Formula & Symmetry & Case & Functional & Result \\
\hline
YGa4 & Imma & (100) surface, 6.6 Å film & r2SCAN & surface energy 0.86 J/m2 \\
V14MoIr & P4/mmm & - & r2SCAN & lattice constant a 5.977 Å; lattice constant c 5.983 Å \\